Computed values

- RbCuHfSe₂S in Cmcm: r2SCAN meta-GGA formation energy -1.4 eV/atom